Within PBE, Li2Be2GeS (space group P4mm) is found to have an effective mass of electrons of 0.56 mₑ.

Within MS2, LaYH6O6 (space group P-6) (under biaxial strain of +2.4% in the (0001) plane, other dimensions fixed) is found to have an effective mass of electrons of 0.58 mₑ.

WGeO4 (space group Pnna) ((010) in-plane biaxial strain of -1%) was studied in PBE, where its effective mass of electrons equals 1.84 mₑ.

WMo3S4Se4 (space group Pm) (+1% biaxial strain in the (001) plane) was studied in PBE, where its effective mass of electrons equals 0.66 mₑ.

ordered Hf0.5Zr0.5O2 (space group Cmmm) ((001) in-plane biaxial strain of +0.5%) was studied in PBEsol (remark: doubtful), where its effective mass of electrons equals 0.86 mₑ.

ordered W0.5Mo0.5Te2 (space group P-6m2) ((0001) in-plane biaxial strain of -0.75%) was studied in LDA, where its effective mass of electrons equals 0.44 mₑ.

Within vdW-DF2, Ba3TiO5 (space group I4/mcm) (+1% biaxial strain in the (110) plane, other dimensions held) is found to have an effective mass of electrons of 1.50 mₑ.

Within PBE, SnWO5 (space group Pmn2_1) is found to have an effective mass of electrons of 0.73 mₑ.

Within PBE, FeGa3 (space group P42/mnm) is found to have an effective mass of electrons of 1.11 mₑ.

Within PBE, NaCuO (space group I4/mmm) ((100) in-plane biaxial strain of -1.5%) is found to have an effective mass of electrons of 0.62 mₑ.

Within LDA, chalcopyrite beryllium silicon nitride (+1.6% uniaxial deformation along [001]) is found to have an effective mass of electrons of 0.38 mₑ.

Within r2SCAN, In4GaAlN6 (space group Cm) (-1.2% uniaxial deformation along [100]) is found to have an effective mass of electrons of 0.11 mₑ.

Within r2SCAN+D3(BJ), Sn7ZnO8 (space group Pmm2) ((001) in-plane biaxial strain of -1%) is found to have an effective mass of electrons of 0.42 mₑ.

BaMgF2Br2 (space group Cm) was studied in RPBE, where its effective mass of electrons equals 0.43 mₑ.

ZrMoO5 (space group Pm) ((010) in-plane biaxial strain of +1%) was studied in PBE (remark: doubtful: the k-points may have missed a band edge, or a crossing of bands), where its effective mass of electrons equals 0.72 mₑ.

Within PBEsol, CsCu2I3 (space group Cmcm) ((010) in-plane biaxial strain of +0.75%) is found to have an effective mass of electrons of 0.25 mₑ.

zirconium(IV) silicate (space group P-42_1m) (pressure: 2.5 GPa) was studied in r2SCAN (remark: doubtful), where its effective mass of electrons equals 2.69 mₑ.

Within PBEsol, Cd2HgF6 (space group P-3m1) is found to have an effective mass of electrons of 0.37 mₑ.

Within PBEsol+U, ZrSnO4 (space group Pc) is found to have an effective mass of electrons of 0.54 mₑ.

Pb2BiNbO6 (space group Pmm2) (same cell size and shape as Ba2BiNbO6) was studied in PBE, where its effective mass of electrons equals 0.46 mₑ.

rock-salt strontium monotelluride (space group Fm-3m) (under biaxial strain of +3% in the (001) plane, other dimensions fixed) was studied in SCAN (remark: doubtful), where its effective mass of electrons equals 0.38 mₑ.

Within LDA, CdZn3S2Te2 (space group P-4m2) (under biaxial strain of +1.6% in the (001) plane, other dimensions fixed) is found to have an effective mass of electrons of 0.09 mₑ.

cubic hafnium(IV) oxide was studied in revPBE, where its effective mass of electrons equals 0.85 mₑ.

Within PBE, InAlO3 (space group R32) ((10-10) in-plane biaxial strain of -3.6%) is found to have an effective mass of electrons of 0.27 mₑ.

InHgAsS3 (space group Cc) (+0.75% biaxial strain in the (001) plane) was studied in PBE (remark: doubtful), where its effective mass of electrons equals 0.64 mₑ.

Within PBEsol, CdZn4SSe4 (space group Imm2) (+2.4% shear, axes [001] and [100]) is found to have an effective mass of electrons of 0.09 mₑ.

Within PBE, KLiH2Te2 (space group Pm) (-0.8% uniaxial deformation along [001]) is found to have an effective mass of electrons of 0.54 mₑ.

La2YScO6 (space group Amm2) was studied in r2SCAN, where its effective mass of electrons equals 1.04 mₑ.

SrSnS3 (space group Pnma) (+1.5% uniaxial strain along [100]) was studied in PBE, where its effective mass of electrons equals 0.56 mₑ.

Within PBEsol, Sr3HfZr2O9 (space group P4/mmm) (+1% uniaxial deformation along [001]) is found to have an effective mass of electrons of 0.49 mₑ.

vacancy-ordered double perovskite cesium hexachlorotellurate(IV) (-0.5% uniaxial deformation along [110]) was studied in PBEsol (remark: doubtful), where its effective mass of electrons equals 0.61 mₑ.

bismuth tungsten oxide (space group Aea2) was studied in PBEsol (remark: doubtful), where its effective mass of electrons equals 1.56 mₑ.